trigonal Ba2TiMnSe6 (P-3m1) ((0001) plane strained biaxially by +1.5%) was studied in r2SCAN (remark: not the ground state), where its average DOS within approximately ±0.2 eV of the Fermi level equals 0.196 states/eV per atom, its degree of spin polarisation around E_F equals 35.48 %, its max. atomic spin moment m_s equals 3.283 Bohr magnetons, its E_strain equals 3.222 meV atom⁻¹ and its average in-plane stress (tensile positive) equals 1.308 GPa.